DFT results

DFT (r2SCAN) predicts that orthorhombic CaAuIn [Pnma, no. 62] has a r2SCAN work of adhesion to Al(111) of 1.38 J/m2.
DFT (r2SCAN) predicts that L12 ScAl3 [Pm-3m, no. 221] (partner: Al(111)) has a r2SCAN work of adhesion to Al(111) of 2.12 J/m2, a ratio of work of adhesion to work of cohesion for the interface with Al(111) (DFT-r2SCAN) of 1.12 and an interfacial energy with Al(111) (r2SCAN) of 0.18 J/m2.